Formula  Space group  Case  Theory  Remark  Work function [eV]
YPo(001) surface  Fm-3m  film thickness 12.5 Å  DFT-HSE06  -  3.25
PtNp(010) surface  Cmcm  film thickness 5.1 Å  rMS-RPBEl  -  2.80
Ag8P(100) surface  I4/mmm  film thickness 8.6 Å  DFT-r2SCAN  doubtful  4.38
Ta4Mn  I4/m  (101) surface, 8.6 Å film  DFT-HSE06  -  3.47
indium monobismuthide (InBi)  -  thin film exposing the (010) face, about 8 Å thick, orientation given in the ordered crystal's axes, with gallium in place of the outermost indium  TASK  doubtful: the run may have ended in a false, metastable or unconverged electronic or spin state  4.00
Sn2Ni3Sb2(010) surface  Cm  film thickness 8.1 Å  r²SCAN+rVV10  -  4.65
Ag2AsSe3(010) surface  Imm2  film thickness 12.0 Å  DFT-PBEsol  -  5.23
Ga4Cu4Sr(100) surface  I4/m  film thickness 8.3 Å  HISS  -  4.14
iridium(IV) oxide (IrO2)  -  thin film exposing the (100) face, t ≈ 9 Å, outermost O atoms replaced with Se  DFT (LDA)  -  5.34
RhIr3(0001) surface  P63/mmc  film thickness 4.4 Å  DFT-HSE06  -  5.55
PdCa3Ba(100) surface  I4mm  film thickness 8.6 Å  DFT-PBEsol  -  2.73
Ta5Cr  Cmmm  (100) surface, 9.2 Å film  DFT-r2SCAN  -  4.78
Na6CdGe2  C2/m  (010) surface, 10.4 Å film  HSE12s  -  3.21
Bi2SbTe(10-10) surface  R-3m  film thickness 5.3 Å  DFT-r2SCAN  -  3.97
ZrAuInTe3  -  thin film exposing the (010) face, with a thickness of about 8 Å, orientation given in the ordered crystal's own axes  DFT-PBEsol  -  4.05
BiPd2Ca2  -  thin film exposing the (100) face, with a thickness of about 8 Å, orientation given in the ordered crystal's own axes  MS1  -  2.75